When Ti3Cr5Li4O16 [Cm] is calculated with Boltzmann equation in r2SCAN+U, the share of the lattice thermal conductivity that is tunnelling between modes at 300 K by the Boltzmann equation in r2SCAN+U is 14.66 % and the mean width of the phonons, as a share of their frequency, at 300 K by the Boltzmann equation in r2SCAN+U is 2.98 %.